First-principles data

formula; symmetry; functional; remark; mixing energy relative to Sn2GeSiO8 and Zr2GeSiO8 in the Imm2 structure [meV/atom]
ZrSnGeSiO8; Imm2; GGA-PBE; doubtful: it includes the strain energy of another functional's geometry; 8.078